First-principles data

Within r2SCAN+rVV10, a free-standing (001) slab of polar orthorhombic (Pca21) ZrO2 with 6 cation layers (1 N on O sites at the positive face and as many added H⁺ at the negative face per 27 Å² cell, polar c axis) (remark: not checked against measurements) is found to have a change from the bulk in the spacing between cation layers 1 and 2 (counted from the polarization's positive face) of -13.0 %, a change from the bulk in the spacing between cation layers 2 and 3 (counted from the polarization's positive face) of 1.7 %, a change from the bulk in the spacing between cation layers 3 and 4 (counted from the polarization's positive face) of -0.8 %, a change from the bulk in the spacing between cation layers 4 and 5 (counted from the polarization's positive face) of 0.6 % and a change from the bulk in the spacing between cation layers 5 and 6 (counted from the polarization's positive face) of -1.3 %.